Simulation summary

UIrSi (Pnma) / r²SCAN / net magnetic moment 0.59 μB per atom
cubic NaCrF₆ (Fm3̄m, no. 225) / PET-OMat-S (machine-learned potential) / longitudinal speed of sound in a polycrystal 3.973 km/s / transverse speed of sound in a polycrystal 2.087 km/s / elastic Debye temperature 267.7 K
monoclinic NbWSe₄ (Pm, no. 6) / r2SCAN+D3(BJ) / formation energy -0.79 eV per atom
cubic AgBaCoH₆ (F4̄3m, no. 216) / GGA-PBEsol / mean electron effective mass 0.96 electron masses
tetragonal AuPbTeF (P4/nmm, no. 129) / r²SCAN / volume 22.3 Å³ per atom
orthorhombic CCl₂F₃I (Cmce, no. 64), +2.4% uniaxial strain along [001] / r2SCAN+D3(BJ) (remark: doubtful) / mean electron effective mass 3.09 electron masses
orthorhombic Na₃BrI₂ (Imm2, no. 44) / MS-PBEl (remark: doubtful) / hole mass (harmonic mean over directions) 2.225 m_e
CaNiSn (P4/nmm) / PET-OMat-S (machine-learned potential) / volume 22.7 Å³ per atom